Computed values

According to r2SCAN+rVV10, LaKGeS₄ (space group P2₁) has a nearest neighbours (Ge–S) of 2.18 Å, a nearest neighbours (La–S) of 2.90 Å and a nearest neighbours (K–S) of 3.21 Å.
At the r2SCAN+rVV10 level, AgYBaTe₂S (space group Cmcm) shows a highest phonon frequency of 265 cm-1, a highest longitudinal phonon frequency at gamma of 261 cm-1, a mean phonon frequency of 118 cm-1, a Debye temperature of the mean phonon frequency of 226 K, a widest phonon gap of 0 cm-1 and a zero point energy of 21.9 meV/atom.
According to r2SCAN and r2SCAN+rVV10, InCuSiSe₄ (space group I4̄) (remark: signs depend on the cell's orientation) has an electrons' part of the Pockels coefficient (r51) of -3.47 pm/V, an electrons' part of the Pockels coefficient (r41) of -1.83 pm/V, an electrons' part of the Pockels coefficient (r13) of -3.42 pm/V and an electrons' part of the Pockels coefficient (r63) of -1.81 pm/V.
At the DFT (r2SCAN) level, RuSeS (space group P2₁3) shows a rms displacement along one axis at 0 K (Ru) of 0.030 Å, a rms displacement along one axis at 0 K (Se) of 0.033 Å and a rms displacement along one axis at 0 K (S) of 0.042 Å.